Computed values

FeCoPd4Ni5 [Cm], (001)-plane biaxial strain: +1.5% | BEEF-vdW | D(E) averaged from about 0.4 eV below to about 0.4 eV above EF: 1.097 states/eV per atom | spin polarisation of the electronic states near the Fermi level: -63.87 % | highest spin moment of any atom: 2.938 Bohr magnetons
Na2HgSiS3Se [Cm] | DFT-PBEsol | lowest zone-centre optic mode frequency (negative when imaginary): 47.09 cm^-1 | mean electronic dielectric constant ε∞: 5.811 | orientationally averaged refractive index in the long-wavelength limit: 2.410
Cu2CdSnSeS3 [P1] | HLE16 | harmonic average of the effective mass of holes over crystal directions: 0.526 m_e
Co4PtRh3 [R3m] | BEEF-vdW | D(E) averaged from about 0.2 eV below to about 0.2 eV above EF: 1.286 states/eV per atom | spin polarisation of the electronic states near the Fermi level: -25.91 % | highest spin moment of any atom: 1.860 Bohr magnetons
CsTlMg2Sb2 [P-3m1] | MACE-MPA-0 (machine-learned potential) | lowest zone-centre optic mode frequency (negative when imaginary): 36.00 cm^-1
CeIrAl4Ga2 [P4/mmm], under 6 GPa pressure | DFT-PBEsol | D(E) averaged from about 0.2 eV below to about 0.2 eV above EF: 0.794 states/eV per atom
Cd4SSe3 [Pmm2] | DFT-PBEsol | effective mass of electrons: 0.06 m_e
ZrGeO4 [I41/a] | TM (remark: doubtful) | harmonic average of the effective mass of holes over crystal directions: 1.480 m_e
Ag2Al [Cmcm] | DFT-HSE06 | D(E) averaged from about 0.2 eV below to about 0.2 eV above EF: 0.243 states/eV per atom | G_VRH: 18.51 GPa | VRH Young's modulus: 52.04 GPa | polycrystalline Poisson's ratio ν (Hill average): 0.405 | polycrystalline P-wave velocity: 3.807 km/s | speed of sound (shear waves, polycrystal): 1.519 km/s
Al2PAs [Pmn2_1], uniaxial strain ∥ [010]: +2.4% | DFT-HSE06 | calculated band gap: 2.11 eV
C4Br4S3 [P-1], under 3 GPa pressure | HSE06+D3 | effective mass of electrons: 1.19 m_e
Li2VF6 [P-31m] | mTASK | highest spin moment of any atom: 1.050 Bohr magnetons